First-principles data

r2SCAN predicts that a Zn atom (bonded to 4 O; 3.98 Å from the defect) at interstitial H (charge +1; as a hydroxyl; nearest metals Zn at 2.6 Å, In at 2.6 Å, In at 2.7 Å, Zn at 2.9 Å and Ga at 3.2 Å) in amorphous InGaZnO4 generated with a cooling rate of 270 K/ps (remark: not checked against measurements; a learned potential made the glass; includes a lasting rearrangement of the glass; without the cell's charged background, about 0.2 eV higher per unit of positive charge; with the core hole its sign may differ) has an initial-state Zn 1s binding-energy shift (relative to its element's mean in the defect-free film) of 0.00 eV and an initial-state Zn 1s binding-energy shift (relative to the same atom without the defect) of -0.03 eV.

G0W0@ωB97X-D3(BJ)//ωB97X-D3(BJ) gives gaseous GeCl3(OSiMe3) (name: trichloro(trimethylsiloxy)germane) a binding energy of occupied level 7 (counted from the highest, with levels of like energy grouped) of 14.6 eV, a binding energy of occupied level 8 (counted from the highest, with levels of like energy grouped) of 15.0 eV, a binding energy of occupied level 9 (counted from the highest, with levels of like energy grouped) of 15.0 eV, a binding energy of occupied level 10 (counted from the highest, with levels of like energy grouped) of 16.6 eV and a binding energy of occupied level 11 (counted from the highest, with levels of like energy grouped) of 18.8 eV.

HSE06 gives O-vacancy defect near the interface between GeO2 and Ge(001) (0.4 Å from interface 1 in a-GeO2, coordinated by 2 Ge) (remark: one site in one model; this method missed its lab check) an effective correlation energy U (charge 0) of 1.43 eV and an effective correlation energy U (charge -1) of -0.45 eV.

r2SCAN+rVV10 predicts that the reaction Si-O + CH3OH → Si-OCH3 + H-O of one molecule with one Si-O bond in amorphous HfSiO4 (at one 1.6 Å bond picked for a low transition state, with the attacked Si bonded to 4 O, and the leaving O to 1 Si and 1 Hf at an angle of 151° to the bond) (remark: a learned potential made the glass; the attacked bond doesn't fully break) has a zero-point correction to the transition-state energy (relative to the free gas and the empty glass) of -0.03 eV.

TASK on r2SCAN geometries predicts that α-Ga2O3:Ge (R-3c) with 1.56% of Ga replaced by Ge (6.5 × 10^20 cm^-3) (neutral dopants on a regular lattice, r2SCAN cell of the dopant-free crystal, SOC off) (remark: not checked against measurements) has a band velocity relative to the undoped band's (corrected for the array's band folding, at the Fermi surface) of 0.99, a spectral weight kept by the unfolded band (at the Fermi surface) of 96 %, a share of the band on Ge (at the Fermi surface) of 3.4 % and a share of the band on the replaced atom before doping (at the Fermi surface) of 0.9 %.

binary-encounter-Bethe (BEB) theory on G0W0 levels//ωB97X-D3(BJ) predicts that gaseous RuO2I2 (name: diiododioxoruthenium) (remark: not checked against measurements) has a total electron-impact ionization cross section at 10 eV of 0.112 Å², a total electron-impact ionization cross section at 12 eV of 1.36 Å², a total electron-impact ionization cross section at 15 eV of 4.08 Å², a total electron-impact ionization cross section at 20 eV of 8.26 Å², a total electron-impact ionization cross section at 30 eV of 13.6 Å² and a total electron-impact ionization cross section at 50 eV of 17.4 Å².

r2SCAN gives the C(Si)–C(Si) complex in 3C-carborundum (F-43m) (3C polytype, charge +2, Cs symmetry, atom: the defect's C with the longer distance to its nearest C, with 3 C as neighbours) (remark: the structure may be metastable in r2SCAN) an on-site force constant (stiffest axis, with all other atoms held) of 30.8 eV/Å², an on-site force constant (middle axis, with all other atoms held) of 30.2 eV/Å² and an on-site force constant (softest axis, with all other atoms held) of 19.6 eV/Å².

r2SCAN-D4/SMD//B3LYP-D4 with 12 explicit outer waters predicts that the reaction of [Ru(OH)4(H2O)2] with C2H5NO2 in water to give [Ru(C2H4NO2)(OH)3(H2O)] and 2 H2O (ligand, in any protonation state: glycinate) (remark: not checked against measurements, and ωB97M-V/SMD's mean absolute error on binding constants is 2.5 log units) has a log10 of the equilibrium constant at 25 °C of 3.2.

r2SCAN+rVV10 predicts that a neutral Zn atom on Ga's site in clean GaSb (110) facet (A = 1.58 nm² per surface cell) has a Bader charge of the Zn atom (in the top atomic layer) of 0.30 e, a Bader charge of the Zn atom (in the second atomic layer) of 0.30 e, a Bader charge of the Zn atom (in the third atomic layer) of 0.30 e, a Bader charge of the Zn atom (in the fourth atomic layer) of 0.31 e and a Bader charge of the Zn atom (in the sixth atomic layer) of 0.31 e.

r2SCAN on r2SCAN+rVV10 geometries gives a surface Pt atom (bonded to H and 9 Pt; level with the adsorbate-free surface's top heavy atom; one of 3 alike) beside the adsorbed product of the step Pt(MeCp)Me3 → C9H15Pt* + H* (Pt(MeCp)Me3 dissociates at a C-H bond of the ring's methyl) on clean (111) surface of platinum (adsorbate coverage of 0.94 per nm²) (remark: the program warned about the relaxation's electronic state; the product may have lower forms) a Bader charge of Pt (ground state) of -0.04 e and a Bader charge of Pt (with the core hole, counting its charge) of 0.02 e.

r2SCAN with HSE06 band edges gives C(S) in Zn4SeS3 (P-43m) (atomically ordered alloy, growth limit most favourable to defect formation, carbon and sulfur chemical potentials of 0 and -1.97 eV, respectively, measured from the elements) (remark: not checked against measurements) a formation energy with Fermi level in mid gap of 3.68 eV.

HISS predicts that Cu on In's site in zinc-blende InP (F-43m) (net spin 2 μB at charge 0 and 1 μB at charge -1) (remark: such values missed their lab check) has an emission width at 0 K (electron capture at charge 0) of 0.13 eV and an emission width at 0 K (hole capture at charge -1) of 0.11 eV.

r2SCAN+rVV10 gives the reaction GeH3SiH3(g) + H* → GeH3* + SiH4(g) (exchange with a surface group; the molecule's Ge atom gives one of its own H atoms to the leaving group, and takes the surface's) at a surface Si atom on H-terminated Si(111) (in-plane supercell area of 1.15 nm²) a zero-point correction to the activation barrier (from the adsorbed state) of -0.06 eV, a zero-point correction to the transition-state energy (relative to the separated reactants) of -0.05 eV, a zero-point correction to the adsorption energy before reaction of 0.02 eV and a zero-point correction to the reaction energy (from the separated reactants to the separated products) of -0.02 eV.

r2SCAN ΔSCF on r2SCAN+rVV10 geometries gives a C atom (in a molecule with no bond to the surface; bonded to 3 H and C; one of 6 alike) of intact adsorbed SiH2(NHtBu)2 on β-Si3N4(0001) with 6.0 NH2 and 6.0 NH per nm² (coverage 0.67 per nm²) (remark: its lab check passed, but had no case like this) a core-level C 1s binding energy (from the vacuum level of the adsorbate-free surface, calibrated to one measured line) of 288.97 eV.

LAK ΔSCF on r2SCAN geometries gives an added Ti atom (bonded to 7 O at 1.92 to 2.32 Å; 3.2 Å into the monoclinic HfO2(010) from the electrode's outer plane) at Ti on Hf's site (3.2 Å into the monoclinic HfO2(010) from the electrode's outer plane) in a stack of monoclinic HfO2(010) between Mo(110) electrodes with 5.6 more O per nm² (remark: atoms' shifts narrowly missed their lab check; one small model of the interface; a final state screened by an electron from the metal, up to 1 eV under the poorly screened one; the oxide's binding energies are probably too high) a core-level Ti 2p3/2 binding energy (from the Fermi level, calibrated to one measured line) of 456.66 eV.

optB86b-vdW on r2SCAN geometries predicts that Ge(i) diffusion in tantalum diboride (P6/mmm) (remark: not checked against measurements) has a migration barrier (within the (001) plane) of 2.88 eV, a upper bound on the migration barrier (in all three dimensions) of 3.67 eV, a solution energy at the highest saddle (against bulk Ge) of 12.47 eV, an energy of the true interstitial above the lowest form, where it takes a host atom's site of 3.20 eV and a migration barrier as a true interstitial, never resting on a host atom's site of 0.42 eV.

PBEsol ΔSCF on r2SCAN+rVV10 geometries predicts that a C atom (bonded to 3 H and O) of intact adsorbed MeOH on clean (0001) surface of hexagonal La2O3 (adsorbate coverage of 0.83 per nm²) (remark: its lab check passed, but had no case like this; at best metastable, as a reacted form is lower; a little less sure, as it converged slowly) has a core-level C 1s binding energy (from the vacuum level of the adsorbate-free surface, calibrated to one measured line) of 291.04 eV.

PBEsol ΔSCF on r2SCAN+rVV10 geometries predicts that an N atom (in a molecule with no bond to the surface; bonded to 2 C and Mo; accepting an H bond from O; one of 2 alike) of intact adsorbed Mo(NtBu)2(NMe2)2 on α-cristobalite SiO2(101) with 4.9 single silanols per nm² (coverage 0.61 per nm²) (remark: not checked against measurements) has a core-level N 1s binding-energy shift (relative to N bonded to 2 C and Mo in gaseous Mo(NtBu)2(NMe2)2) of 0.84 eV.

PBEsol gives a kink in the {100}-microfaceted close-packed step (A step) on the (111) surface of aluminium (Fm-3m) (kinked (659) surface without reconstruction, kink separation 9.9 Å, terraces of width 9.4 Å, 11-coordinate aluminum atom counting bonds up to 3.41 Å) an outward displacement from the bulk site (normal to the vicinal surface) of 0.04 Å and a mean change in its bond lengths from the bulk of 0.3 %.

HSE06 gives C replacing O, plus added H, near the interface of an amorphous Al2O3 layer on amorphous In3GaZn2O8 (at a depth of 0.3 Å in amorphous Al2O3 from interface 1) (remark: one site in one model; this method missed its lab check) an isotropic C-13 hyperfine coupling of the atom with the most spin (charge state +2) of 109.3 MHz.

HSE06 gives the Sc(Al)–V(N) complex in aluminium nitride (charge -1, spin 1, about Cs symmetry, nucleus: Sc with 3 N at 2.11 to 2.16 Å, part of the defect and with the most spin) a net spin on the atom (in its Voronoi cell) of 0.660 electrons, a net s spin on the atom (in its PAW sphere) of 0.010 electrons, a net p spin on the atom (in its PAW sphere) of 0.057 electrons and a net d spin on the atom (in its PAW sphere) of 0.448 electrons.

optB86b-vdW gives a heterostructure of monolayer PtSe2 on polar monolayer CuBiP2S6 (√3×√3/1×1 supercell, twist angle 30°, polar layer strained to match, its polarization pointing toward PtSe2, which is on its Cu side) (remark: not checked against measurements) a conduction band edge of PtSe2 relative to the vacuum below the polar layer of -4.786 eV.

r2SCAN+rVV10 + transition-state theory with a kT/h prefactor predicts that O-vacancy defect near the interface between HfSiO4 and Si(001) (0.4 Å into the amorphous HfSiO4 from interface 1, the upper (001) face of Si against HfSiO4, total charge 0, reaction: the O vacancy + H2 → 2 H on its cations) (remark: one path at one site in one model; not checked against measurements) has a log10 of the zero-point-corrected forward rate per second (at 125 °C) of 4.2, a log10 of the zero-point-corrected forward rate per second (at 400 °C) of 8.0, a log10 of the zero-point-corrected reverse rate per second (at 125 °C) of 1.3 and a log10 of the zero-point-corrected reverse rate per second (at 400 °C) of 6.3.

ωB97X-D3(BJ) predicts that the protonolysis reaction BCl2I(g) + HI(g) → BClI2(g) + HCl(g) has a reaction entropy at 298 K and 1 bar of -0.5 J/(mol K) and a zero-point contribution to the reaction enthalpy of 1.3 kJ/mol.